Simulation summary

Nb₃In [Pm3̄n, cubic], Ga_In, site fraction 1/8 / r2SCAN meta-GGA / substitution energy -0.73 eV